Computed values

monoclinic KNa5H4F2 in C2/m; r²SCAN+rVV10; E_form -1.2 eV atom⁻¹
α-GaGeTe; r²SCAN+D4; minimum energy spacing between the highest and second-highest valence bands near the band edge 0.65 eV; hole effective mass in the lightest direction 0.10 m₀; mh* along the heaviest direction 0.80 m₀; separation ΔE between the top valence band and the next lower band at the hole band edge 0.74 eV; larger of the average electron and hole effective masses 0.24 m₀; electron–hole directional contrast 12.7